formula, space group, method, result
Cs2ScInBr6, Fm-3m, "an independent-particle absorption spectrum (r²SCAN+rVV10, shifted to HSE06's gap)", birefringence at 589 nm 0.000; real refractive index (589 nm) 2.03; theoretical absorption onset offset E_onset − Eg 0.15 eV
tetragonal W4Al, "I4/m, #87", PBE, magnetic moment 0.00 Bohr magnetons per atom
Ca2CdP2, Cmc21, r²SCAN+rVV10, magnetic moment 0.00 Bohr magnetons per atom
Mg4Pd5As4, P-43m, r²SCAN, magnetic moment 0.00 Bohr magnetons per atom